## rhodium metal in Fm$\bar{3}$m, substitutional Nb on the Rh site at the 1/2⟨110⟩ 60° dislocation, dislocation with b = 1/2⟨110⟩ lying along ⟨110⟩ in the (111) slip plane, defect–image distance 8.0 Å along the line
DFT (PBEsol) results
remark: the same calculation in r2SCAN missed its lab check in other metals
binding energy to the dislocation (positive = attractive): 0.42 eV

## silicon in Fd$\bar{3}$m, potassium interstitial at the Lomer edge dislocation, Burgers vector 1/2⟨110⟩, line along ⟨110⟩, glide plane (001), core structure: 5/7 ring, one defect per 15.4 Å of line
DFT (r2SCAN) results
remark: this method missed its lab check; the crystal between the cell's cores is strongly sheared
dislocation binding energy of the defect with charge +1, positive if attractive: 3.63 eV

## ruthenium metal in P6$_3$/mmc, B interstitial at a basal ⟨a⟩ edge dislocation, Burgers vector b = 1/3⟨11-20⟩, dislocation line ∥ ⟨1-100⟩, glide plane (0001), defect spacing along the line 9.3 Å
r²SCAN on PBEsol geometries results
remark: this method missed its lab check in other metals
binding energy to the dislocation (positive = attractive): 2.24 eV

## molybdenum in Im$\bar{3}$m, H interstitial at the 1/2⟨111⟩ edge dislocation, dislocation with b = 1/2⟨111⟩ lying along ⟨112⟩ in the (110) slip plane, defect–image distance 7.7 Å along the line
RPBE on PBEsol geometries results
remark: the same calculation in r2SCAN missed its lab check in other metals
binding energy to the dislocation (positive = attractive): 0.69 eV

## GaAs in F-43m, O on As's site at the As core of the 90° Shockley partial, Burgers vector 1/6⟨112⟩, line along ⟨110⟩, glide plane (111), core structure: glide set, with the double-period reconstruction, one defect per 16.0 Å of line
DFT (r2SCAN) results
remark: this method missed its lab check in Si; includes the potential of a charged line, which depends on the cell
defect–dislocation binding energy at E$_F$ = E$_V$ + 0.2 eV, positive for attraction: 1.54 eV
defect–dislocation binding energy at E$_F$ = E$_V$ + 0.82 eV, positive for attraction: 2.84 eV

## gallium(III) nitride in P6$_3$mc, H substituting for N at an a-type threading edge dislocation (TED), Burgers vector 1/3⟨11-20⟩, line along [0001], glide plane (1-100), core structure: 5/7 ring, one defect per 10.4 Å of line
HSE06 on r²SCAN geometries results
remark: the same calculation in r2SCAN missed its lab check in Si
defect–dislocation binding energy at E$_F$ = E$_V$ + 1.6 eV, positive for attraction: 4.26 eV
defect–dislocation binding energy at E$_F$ = E$_V$ + 2.8 eV, positive for attraction: 5.62 eV

## silicon carbide in P6$_3$mc, Si-site P at the Si-core 30° partial (Shockley type, basal plane), 4H polytype, Burgers vector 1/3⟨1-100⟩, line along ⟨11-20⟩, glide plane (0001), core structure: glide set, with its core atoms paired along the line, one defect per 12.3 Å of line
DFT (r2SCAN) results
remark: this method missed its lab check in Si
dislocation binding energy of the defect with charge +1, positive if attractive: 0.77 eV

## gallium(III) phosphide in F$\bar{4}$3m, nickel interstitial at the P-core 30-degree Shockley partial, Burgers vector 1/6⟨112⟩, line along ⟨110⟩, glide plane (111), core structure: glide set, with its core atoms paired along the line, one defect per 15.4 Å of line
HSE06 on r²SCAN geometries results
remark: the same calculation in r2SCAN missed its lab check in Si; includes the potential of a charged line, which depends on the cell
defect–dislocation binding energy at midgap E$_F$, q = -1 at the core and q = 0 in the bulk, positive for attraction: 1.01 eV

## germanium in Fd$\bar{3}$m, Li interstitial at the 30° Shockley partial dislocation, Burgers vector 1/6⟨112⟩, line along ⟨110⟩, glide plane (111), core structure: glide set, with its core atoms paired along the line, one defect per 16.1 Å of line
HSE06 on r²SCAN geometries results
remark: the same calculation in r2SCAN missed its lab check in Si; an electronic state is unsure
dislocation binding energy of the defect with charge +1, positive if attractive: 0.34 eV

## tungsten in Im$\bar{3}$m, substitutional Mg on the W site at the 1/2⟨111⟩ screw dislocation, b = 1/2⟨111⟩, ξ ∥ ⟨111⟩, defect repeated periodically every 8.2 Å along the line
r²SCAN on PBEsol geometries results
remark: this method missed its lab check
binding energy to the dislocation (positive = attractive): 0.50 eV

## Cu in Fm-3m, Zr on Cu's site at the 1/2⟨110⟩ edge dislocation, Burgers vector 1/2⟨110⟩, line along ⟨112⟩, glide plane (111), one defect per 8.7 Å of line
DFT (PBEsol) results
remark: the same calculation in r2SCAN missed its lab check
binding energy to the dislocation (positive = attractive): 0.59 eV

## aluminum nitride in P6$_3$mc, aluminum vacancy at the mixed (a+c) threading dislocation, 1/3⟨11-23⟩(1$\bar{1}$00) slip system, dislocation line along [0001], lowest-energy core configuration found, 1 defect per 10.0 Å of dislocation length
DFT (r2SCAN) results
remark: this method missed its lab check in Si; the core shifts or is rebuilt, so it depends on the defects' spacing; may not be converged with the cell's size
defect–dislocation binding energy at midgap E$_F$, q = -1 at the core and q = -2 in the bulk, positive for attraction: 5.62 eV
dislocation binding energy of the defect with charge +1, positive if attractive: 6.97 eV
dislocation binding energy of the defect with charge 0, positive if attractive: 6.07 eV
dislocation binding energy of the defect with charge -1, positive if attractive: 6.18 eV
dislocation binding energy of the defect with charge -2, positive if attractive: 4.88 eV
dislocation binding energy of the defect with charge -3, positive if attractive: 4.53 eV